DFT results

Formula	Space group	System	Functional	Remark	Surface formation energy [J m⁻²]
tetragonal Ir2AuSi2 (101) surface	I4/mmm	10.4-Å-thick slab	BEEF-vdW	doubtful: it includes the strain energy of another functional's geometry	1.92